First-principles data

interstitial hydrogen near the interface between amorphous ZrO2 and the underlying amorphous Al2O3, 0.3 Å into the amorphous Al2O3 from interface 2, bonded to 1 O at charge +1, bonded to 2 Zr at charge -1, Fermi level at the VBM of amorphous ZrO2, against H2 molecules; r²SCAN (remark: one site in one model; the H stays a proton, with its electrons on the stack's own atoms; not checked against measurements); formation energy (charge 0): 2.29 eV
arsenic vacancy near the HfO2/GaAs(110) interface, 0.9 Å into the GaAs from interface 1, the upper (110) face of GaAs against HfO2, at a site bonded to 3 Ga + 1 Hf, Fermi level at the VBM of GaAs, against grey As; r²SCAN (remark: one site in one model; the defect moves or rebonds away from this site; includes a wider rearrangement of the stack; not converged with the cell's size; not checked against measurements); formation energy (charge -2): 3.33 eV; formation energy (charge -3): 4.02 eV
atomic H adsorbed on Si-terminated NiSi2(111) precovered with 5.2 CH3 per nm², 1.15 nm² cell; RPBE//rev-vdW-DF2 (remark: the same calculation in rev-vdW-DF2 missed its lab check on clean surfaces); formation energy (against H2(g)): -0.16 eV; change in adsorption energy from the clean surface (positive if weaker): 0.06 eV
AlH(CH3) adsorbed on Al/Cu-terminated θ-CuAl2(101); optB88-vdW//rev-vdW-DF2 (remark: the same calculation in rev-vdW-DF2 missed its lab check); formation energy (against Al(s) and CH4(g)): -0.01 eV
O_i at the SiO2/GaN interface for both polarities of GaN, 5.1 Å into the GaN from interface 2, the N face, (000-1), of GaN against SiO2, bonded to 4 Ga at charge +2, bonded to 3 Ga at charge -2, Fermi level at the VBM of GaN, against O2 molecules; HSE (remark: one site in one model; includes a wider rearrangement of the stack; the defect moves or rebonds away from this site; not checked against measurements); formation energy (charge +2): -1.43 eV; formation energy (charge +1): 0.14 eV
AlH(CH3) adsorbed on Al-terminated RuAl(100) precovered with 1.9 PF3 per nm², 1.07 nm² cell; rev-vdW-DF2 (remark: this method missed its lab check on clean surfaces); formation energy (against Al(s) and CH4(g)): -0.16 eV; change in adsorption energy from the clean surface (positive if weaker): -0.36 eV
Rh(CF3C(O)CC(CF3)O) surface species on the (100) facet of Rh; r²SCAN+rVV10//rev-vdW-DF2 (remark: the same calculation in rev-vdW-DF2 missed its lab check; a bond is so stretched that an adsorbate may be little more than its pieces; a ligand is bound by another atom than usual); formation energy (against Rh(s), H2O(g), CH4(g), HF(g) and H2(g)): 9.30 eV
interstitial H near the interface of HfO2/SiO2 on Si(001), 1.3 Å into the amorphous SiO2 from interface 1, the upper (001) face of Si against SiO2, bonded to 1 Si at charge +1, bonded to 1 Si at charge -1, Fermi level at the VBM of Si, against H2 molecules; r²SCAN (remark: one site in one model; its rebonding leaves an atom further out short of a bond; not checked against measurements); formation energy (charge 0): 1.05 eV
O vacancy near an interface of the ZrO2/SiO2/Si(001) stack, 3.7 Å into the amorphous ZrO2 from interface 3, the second interface of SiO2 with ZrO2, at a site bonded to 3 Zr, Fermi level at the VBM of Si, against O2 molecules; HISS (remark: one site in one model; a lower structure may be missing; not checked against measurements); formation energy (charge +2): 5.05 eV
HCOO adsorbed on O-precovered Ru(10-15) with 8.9 O atoms per nm², 1.35 nm² cell; RPBE//rev-vdW-DF2 (remark: the same calculation in rev-vdW-DF2 missed its lab check on clean surfaces; the search may have missed a lower arrangement of the layer); formation energy (against H2O(g), CH4(g) and H2(g)): 1.94 eV; change in adsorption energy from the clean surface (positive if weaker): 1.14 eV
a-In2O3:O_i, at a site where it rests at charge 0 as a peroxide ion, with O bonded to In at 2.17 Å, In at 2.46 Å, In at 2.46 Å, and O bonded to In at 2.12 Å, In at 2.22 Å, Fermi level at the conduction band minimum, against ½O2; DD-PBE0 (remark: a learned potential made the glass; not checked against measurements, and a related check on crystals missed; one site in one model; may include the glass's own relaxation); formation energy (charge -2): -1.09 eV
molecular N2 interstitial defect in amorphous GaZnO (Ga/Zn = 1/2), mean over sites beside voids, Fermi level at the conduction band minimum, against N2 gas; HSE (remark: a learned potential made the glass; not checked against measurements; without dispersion); formation energy (charge 0): 0.59 eV